{"compound": "monoclinic HfO₂", "system": "sulfur dopant on an oxygen site neighboring a barium dopant on a hafnium site, charge +2, at a 3-fold site of O, C1 symmetry", "method": "r2SCAN meta-GGA", "mean distance from S to 2 O neighbours (for the defect's S) [Å]": 1.643, "net spin moment [μB]": 0}